Simulation summary

single Ge-for-Al substitution 4.9 Å under the mixed Al–Sc termination of Al3Sc(111); rev-vdW-DF2; h_Ge above the clean-surface top atomic plane -4.93 Å; Δr(Ge) relative to the lattice site 0.01 Å; closest germanium–scandium contact distance 2.80 Å; closest germanium–aluminum contact distance 2.92 Å; partial charge on Ge from Bader analysis -1.28 e; maximum atomic displacement d_max in the host 0.08 Å
substitutional Ge at the Si site 4.9 Å below the Ni/Si-terminated NiSi(111) surface, unit cell with b < a < c; rev-vdW-DF2; h_Ge above the clean-surface top atomic plane -4.90 Å; Δr(Ge) relative to the lattice site 0.04 Å; closest germanium–nickel contact distance 2.34 Å; closest germanium–silicon contact distance 2.71 Å; partial charge on Ge from Bader analysis 0.24 e; maximum atomic displacement d_max in the host 0.09 Å